* In3BP2As2 (space group Amm2): r2SCAN (remark: without LO-TO splitting) top optical phonon 542 cm-1
* PtPdSi (space group No. 216): PET-OMAD-S (machine-learned potential) (remark: without LO-TO splitting) top optical phonon 326 cm-1
* RbKCl2 (space group No. 225): SOGGA (remark: without LO-TO splitting) top optical phonon 132 cm-1
* Sc9Hf2Zr (space group No. 71): PBEsol (remark: without LO-TO splitting) top optical phonon 208 cm-1
* L12 Fe3Pt (space group Pm-3m), +3% biaxial strain in the (111) plane: PBEsol (remark: without LO-TO splitting) top optical phonon 282 cm-1
* NaAlSe2 (space group C2), -1.2% uniaxial strain along [010]: PBEsol (remark: without LO-TO splitting) top optical phonon 435 cm-1
* CdY2Ag (space group No. 225): PET-OMAD-S (machine-learned potential) (remark: without LO-TO splitting) top optical phonon 148 cm-1
* L12 FePd3 (space group Pm-3m): HSEsol (remark: without LO-TO splitting) top optical phonon 229 cm-1
* Cd3Hg2STe4 (space group No. 160): r2SCAN (remark: without LO-TO splitting) top optical phonon 245 cm-1
* HfRuI6 (space group No. 162), +0.75% equibiaxial strain in (0001): r2SCAN+D3(BJ) (remark: without LO-TO splitting) top optical phonon 198 cm-1
* CuAlTe2 (space group No. 6), external pressure of 1.5 GPa: r2SCAN+D3(BJ) (remark: without LO-TO splitting) top optical phonon 359 cm-1
* Cu2CdSiS2Te2 (space group No. 42), external pressure of 2 GPa: r2SCAN (remark: without LO-TO splitting) top optical phonon 451 cm-1
* Nb5V (space group C2/m): HSE06 (remark: without LO-TO splitting) top optical phonon 225 cm-1
* ZnAs (space group No. 61): r2SCAN (remark: without LO-TO splitting) top optical phonon 260 cm-1
* Ag2HgPbSe2Te2 (space group No. 42): PET-OMAD-S (machine-learned potential) (remark: without LO-TO splitting) top optical phonon 165 cm-1
* SiGe7 (space group No. 115), uniaxial strain ε = -1% along [110]: r2SCAN (remark: without LO-TO splitting) top optical phonon 402 cm-1
* Cu2CdSnS2Te2 (space group Fmm2), at 2 GPa: r2SCAN (remark: without LO-TO splitting) top optical phonon 308 cm-1
* CuAl5 (space group No. 12): MACE-MPA-0 (machine-learned potential) (remark: without LO-TO splitting) top optical phonon 297 cm-1
* Sr2Ag (space group No. 140): vdW-DF3-opt1 (remark: without LO-TO splitting) top optical phonon 118 cm-1
* TiV2CN2 (space group No. 164): HSEsol (remark: without LO-TO splitting) top optical phonon 713 cm-1
* Be3CdTe4 (space group No. 215): HSE06 (remark: without LO-TO splitting) top optical phonon 479 cm-1
* YB2 (space group I4/mmm): r2SCAN (remark: without LO-TO splitting) top optical phonon 1126 cm-1
* MgCdO2 (space group No. 160): r2SCAN (remark: without LO-TO splitting) top optical phonon 577 cm-1
* Li2Be2PBi (space group No. 99): PBEsol (remark: without LO-TO splitting) top optical phonon 524 cm-1
* Pd2InGa (space group No. 123): optB88-vdW (remark: without LO-TO splitting) top optical phonon 164 cm-1
* Mg2NiAu4 (space group No. 139): PET-OMat-S (machine-learned potential) (remark: without LO-TO splitting) top optical phonon 278 cm-1
* ScCuS2 (space group No. 113): r2SCAN+D3(BJ) (remark: without LO-TO splitting) top optical phonon 376 cm-1
* Si3GeC6 (space group No. 8): PBEsol (remark: without LO-TO splitting) top optical phonon 948 cm-1
* Rb4PI (space group No. 166): r2SCAN (remark: without LO-TO splitting) top optical phonon 194 cm-1
* Y2Ti2GeSi (space group No. 99): PET-OMat-S (machine-learned potential) (remark: without LO-TO splitting) top optical phonon 291 cm-1
* Cs2Sn2PSb (space group P3m1): PBEsol (remark: without LO-TO splitting) top optical phonon 253 cm-1
* LiVTe2 (space group No. 194), +2% equibiaxial strain in (0001): LDA (remark: without LO-TO splitting) top optical phonon 336 cm-1